Crystal, Symmetry, Theory, Result
1T-zirconium(IV) sulfide, -, HSE06 with spin-orbit coupling, "signed inversion gap at the HSE06 level (positive if normal, negative if inverted) 2.35 eV; HSE06 band gap including spin–orbit coupling 1.55 eV; HSE06 topologically non-trivial gap 0.00 eV"
Bi2Pb3Se6, "R-3m, #166", HSE06 with spin-orbit coupling, "signed inversion gap at the HSE06 level (positive if normal, negative if inverted) 0.10 eV; HSE06 band gap including spin–orbit coupling 0.10 eV"
Ba4GaI3, "P2/c, #13", HSE06 with spin-orbit coupling, "signed inversion gap at the HSE06 level (positive if normal, negative if inverted) -0.27 eV; HSE06 band gap including spin–orbit coupling 0.00 eV; HSE06 topologically non-trivial gap 0.00 eV"
AsSSe, "C2/m, #12", HSE06 with spin-orbit coupling, "signed inversion gap at the HSE06 level (positive if normal, negative if inverted) 1.12 eV; HSE06 band gap including spin–orbit coupling 0.42 eV; HSE06 topologically non-trivial gap 0.00 eV"